Calculated properties

crystal; system; functional; remark; result
regular Si-Si bond decorated with 2 F near the Si(001)/Si4O5N2 interface; within non-crystalline Si4O5N2, 0.1 Å from interface no. 2; HSE; one site in one model; net spin magnetic moment in charge state 0 0.00 μ_B
short-circuited Cu(111)/ZrO2(001)/Cu(111) capacitor with a polar Pca2_1 film; single-domain slab with 8 cation planes, fcc copper strained to fit it, atomically abrupt interfaces, polarization measured from the cubic fluorite structure; PBEsol with a finer k-mesh on r2SCAN+rVV10 geometries; "the same calculation in r2SCAN+rVV10 missed its lab check; includes any change in the interface's bonding"; ferroelectric modulation of the electron barrier height (polarisation away from minus towards the electrode) -0.67 eV
initial complex formed between MoO2(OH)Br and H2O in the gas phase before protolytic cleavage to MoO2(OH)2 and HBr; spin singlet; ωB97X-D3(BJ); -; "r_H–Br (bond formed during the reaction) 2.86 Å; Mayer bond index of the H-Br bond that the reaction creates 0.00"
clean Ge(100)-p(2×2) with buckled dimers; "band of the umbrella of CH3 bonded to N (mixed with the antisymmetric deformation of CH3 bonded to N; 8 modes per cell) at the reacting site after the step Hf(NMe2)4 → Hf(NMe2)3* + NMe2*, 1.3 nm² supercell"; rev-vdW-DF2; "not checked against measurements; the product may have lower forms"; IR band intensity per simulation cell (electric field along the surface normal) 2.5 km/mol
chlorine-terminated m-HfO2(-111) with a Cl surface density of 9.2 nm⁻²; ligand transfer Cl* + Zn(CH3)2 → CH3* + ZnCl(CH3), which hands CH3 to a top Hf atom (originally bonded to 4 O and 3 Cl), surface unit cell of 1.31 nm²; r2SCAN+rVV10; includes the strain of a crowded layer; "C-Hf separation at the saddle point (bond formed in the reaction) 2.39 Å; Zn-Cl separation at the saddle point (bond formed in the reaction) 2.26 Å; Zn-C separation at the saddle point (bond broken in the reaction) 2.40 Å; lower bound on the imaginary frequency of the transition state 54 cm^-1"
near-interfacial V_O center in the SiO2 (amorphous)/β-Ga2O3(-201) stack; 1.3 Å deep in the a-SiO2 layer measured from interface 2, bonded to 2 Si; HSE; one site in one model; "net spin magnetic moment in charge state 0 0.00 μ_B; R_min(Si-Si) across the vacancy (charge 0) 4.60 Å"
clean (101) face of TiO2 in the anatase structure; "surface Ti atom (bonded to 5 O, and to Cl of the adsorbate; 0.6 Å below the adsorbate-free surface's top heavy atom) beside reacted SiCl4 (split into Cl3Si (on O and Ti) and Cl (on Ti)), adsorbate coverage of 0.86 per nm²"; HSE06 ΔSCF on r2SCAN+rVV10 geometries; "its lab check passed, but had no case like this; its calibration, in a metal, may not carry over; other products may be lower; less sure for a transition metal in a compound"; Ti 2p3/2 binding energy (referenced to the vacuum level of the adsorbate-free surface, calibrated to one measured line) 463.84 eV
HI on Cl-precovered Rh(111) (6.0 Cl/nm²); 1.01 nm² surface supercell; RPBE//rev-vdW-DF2; the same calculation in rev-vdW-DF2 missed its lab check on clean surfaces; surface binding energy of the adsorbate, Eb (negative if bound) -0.01 eV